At the transition-state theory on optB88-vdW//r2SCAN+rVV10 level, the reaction C6H5FN* + H* → FC6H4NH2 at a full inhibitor layer of FC6H4NH2 (bound by FC6H4NH2 + OH* → C6H5NF* + H2O; 3.3 per nm²) on a-HfO2 (6.7 OH/nm²) (slab cell with a surface area of 1.19 nm²) (remark: r2SCAN+rVV10 missed its lab check on layers' densities and losses; one patch of a glass that a learned potential made; with estimated vibrations) shows a log₁₀ of the net reaction rate per surface site (s⁻¹) at 150 °C, side reactions ignored of 0.2, a log₁₀ of the net reaction rate per surface site (s⁻¹) at 250 °C, side reactions ignored of 3.4, a log₁₀ of the net reaction rate per surface site (s⁻¹) at 350 °C, side reactions ignored of 5.3 and a log₁₀ of the net reaction rate per surface site (s⁻¹) at 450 °C, side reactions ignored of 6.5.